First-principles data

formula & symmetry & theory & calculated minimum direct band gap [eV] \\
\hline
CdZn$_{2}$Se$_{2}$Te & P3m1, no. 156 & r2SCAN+rVV10 & 1.036 \\